{"compound": "rhombohedral LiFeS₂", "space_group": "R3m, #160", "method": "DFT (r2SCAN)", "net magnetic moment μ [μB/atom]": 0.00}
{"compound": "monoclinic MgAl₂O₄", "space_group": "P2₁/m, #11", "method": "DFT (r2SCAN)", "net magnetic moment μ [μB/atom]": 0.00}
{"compound": "monoclinic CoThCl₆", "space_group": "P2₁/c, #14", "method": "r²SCAN+U+rVV10", "remark": "the magnetic order is undecided", "net magnetic moment μ [μB/atom]": 0.38}
{"compound": "monoclinic Sn₂GeO₄", "space_group": "P2₁/c, #14", "method": "r²SCAN+rVV10", "net magnetic moment μ [μB/atom]": 0.00}
{"compound": "orthorhombic NiBe₂", "space_group": "Cmcm, #63", "method": "DFT (r2SCAN)", "net magnetic moment μ [μB/atom]": 0.00}
{"compound": "monoclinic Rb₂Cu₃SbF₁₁", "space_group": "Cm, #8", "method": "r²SCAN+U", "net magnetic moment μ [μB/atom]": 0.00}
{"compound": "monoclinic Sr₂CoTeSe₅", "space_group": "P2₁, #4", "method": "DFT (r2SCAN)", "net magnetic moment μ [μB/atom]": 0.00}
{"compound": "monoclinic SrCa₂In₂N₄", "space_group": "C2/m, #12", "method": "DFT (r2SCAN)", "net magnetic moment μ [μB/atom]": 0.00}
{"compound": "monoclinic MoO₂(SeO₃)", "space_group": "P2₁/c, #14", "method": "r²SCAN+rVV10", "net magnetic moment μ [μB/atom]": 0.00}
{"compound": "trigonal BaCaS₂", "space_group": "P3̄m1, #164", "method": "DFT (r2SCAN)", "net magnetic moment μ [μB/atom]": 0.00}
{"compound": "SrMg2O3", "space_group": "Pmmn", "method": "r²SCAN+rVV10", "net magnetic moment μ [μB/atom]": 0.00}
{"compound": "Fe3CoRh4", "space_group": "Im-3m", "method": "DFT (r2SCAN)", "net magnetic moment μ [μB/atom]": 2.04}
{"compound": "rhombohedral FeAlGe₂", "space_group": "R3̄m, #166", "method": "DFT (r2SCAN)", "net magnetic moment μ [μB/atom]": 0.00}
{"compound": "hexagonal Mg₃Ta₂N₄", "space_group": "P6₃/mmc, #194", "method": "DFT (r2SCAN)", "remark": "the magnetic order is undecided", "net magnetic moment μ [μB/atom]": 0.06}
{"compound": "monoclinic ZnRh₂SiS₆", "space_group": "P2₁, #4", "method": "r²SCAN+rVV10", "net magnetic moment μ [μB/atom]": 0.00}
{"compound": "CuBO2", "space_group": "I-42d", "method": "hybrid DFT (HSE06)", "net magnetic moment μ [μB/atom]": 0.00}
{"compound": "monoclinic Ca₃Ag₄Si₃", "space_group": "C2/m, #12", "method": "DFT (r2SCAN)", "net magnetic moment μ [μB/atom]": 0.00}
{"compound": "chalcopyrite BeSiAs₂", "space_group": "I4̄2d, #122", "method": "r²SCAN+rVV10", "net magnetic moment μ [μB/atom]": 0.00}
{"compound": "Ni3TlPbS2", "space_group": "R-3m", "method": "DFT (r2SCAN)", "remark": "the magnetic order is undecided", "net magnetic moment μ [μB/atom]": 0.10}
{"compound": "GaRuO3", "space_group": "P-3m1", "method": "DFT (r2SCAN)", "net magnetic moment μ [μB/atom]": 0.00}
{"compound": "triclinic NiTeSe₅", "space_group": "P1, #1", "method": "r²SCAN+rVV10", "net magnetic moment μ [μB/atom]": 0.00}
{"compound": "CuAlSn2As4", "space_group": "I-4", "method": "DFT (r2SCAN)", "net magnetic moment μ [μB/atom]": 0.00}
{"compound": "monoclinic YScTe₃", "space_group": "C2/c, #15", "method": "r²SCAN+rVV10", "net magnetic moment μ [μB/atom]": 0.00}
{"compound": "cubic Mo₁₂Mn₁₂C₅", "space_group": "F4̄3m, #216", "method": "DFT (r2SCAN)", "net magnetic moment μ [μB/atom]": 0.45}